Computed values

formula	symmetry	system	functional	result
NaCrO2	C2/m	-	DFT-LDA	lattice constant a 4.939 Å; lattice constant b 2.942 Å; lattice constant c 5.507 Å; density 4.674 g/cm³; mean distance to the nearest neighbour 2.051 Å; β of the conventional cell 108.2 °
silver tantalate	R3̄c, no. 167	+4.5% axial strain along [11̄00] at fixed cross-section	HSE06@PBE	calculated band gap 3.7 eV